DFT results

formula & space group & method & remark & calculated band gap [eV] \\
\hline
YTiInGa & F-43m & SOGGA & not the ground state & 0.00 \\